First-principles data

Bi8Se7 in P-3m1
functional: r2SCAN+rVV10
average on-site force constant of Bi: 84 N/m
average on-site force constant of Se: 66 N/m